Computed values

initially adsorbate-free Al(111) slab with O added at an areal density of 7.3 nm⁻², recoil ejection of O from the surface, kick along the outward normal to the O atom, which has 3 O-Al bonds to the surface and is outermost, 0.83 nm² cell at 0 K by RPBE on r2SCAN geometries (remark: the same calculation in r2SCAN missed its lab check on differences between elements' cohesive energies) → rigid dissociation energy for loss of neutral O (no atoms relaxed) 7.58 eV